First-principles data

With r2SCAN-D4//ωB97X-D3(BJ), we obtain for the gas-phase dissociative ionization e⁻ + AlEtCl → AlEt + Cl⁺ + 2 e⁻ (remark: not checked against measurements) a thermochemical onset at 0 K of 17.03 eV.
With ωB97M-V//ωB97X-D3(BJ), we obtain for the gas-phase dissociative electron attachment e⁻ + SiMe(SH) → SiMe + SH⁻ (remark: not checked against measurements) a thermochemical onset at 0 K of 1.59 eV.